Calculated properties

According to HSE06, SrAuSi2 in Cmcm has a computed band gap Eg of 0.00 eV. At the HSE06+D3 level, C6H14Cl4CoN2 in P2_1/c shows a computed band gap Eg of 4.79 eV. At the GW (G₀W₀@PBEsol) level, B1 RbF ([110] axis strained uniaxially by -1%) shows a computed band gap Eg of 9.08 eV. Measurements on unstrained RbF (rock salt, Fm-3m) find a band gap of 10.3 eV (mostly low-temperature values). According to SOGGA, BaPd2P2 in C2/m (at 3 GPa) has a computed band gap Eg of 0.00 eV. According to r2SCAN, Sc2Te3 in Fddd (+1.5% biaxial strain in the (100) plane, other dimensions held) has a computed band gap Eg of 0.44 eV. According to r2SCAN+rVV10, VZnHgGa in Pmma has a computed band gap Eg of 0.00 eV. At the HSE06 level, FePdSe4 in C2/m (120-degree spiral spin configuration) shows a computed band gap Eg of 0.00 eV. According to M08-SO, InPS in C2/m has a computed band gap Eg of 3.73 eV.